First-principles data

RhTaO4 [Cmmm], (010) surface by DFT-r2SCAN -> surface energy per unit area 0.94 J/m2
C15 NaPt<sub>2</sub>(111) surface, another cut by DFT-r2SCAN -> surface energy per unit area 1.29 J/m2
Rh<sub>7</sub>B<sub>3</sub>(10-12) surface [P6<sub>3</sub>mc] by DFT-r2SCAN -> surface energy per unit area 2.24 J/m2
Ce3Pa17 [P4/mmm], (001) surface by DFT-r2SCAN -> surface energy per unit area 1.02 J/m2
TaV(110) surface [Cmmm] by r2SCAN+rVV10 -> surface energy per unit area 2.96 J/m2
Y<sub>2</sub>ThTe<sub>3</sub>(001) surface [Immm] by r2SCAN+rVV10 -> surface energy per unit area 0.52 J/m2
half-Heusler TiCoSb [F-43m], (110) surface, no spin by r2SCAN+rVV10 -> surface energy per unit area 2.17 J/m2
diyttrium carbide electride(10-14) surface by r2SCAN+rVV10 -> surface energy per unit area 1.08 J/m2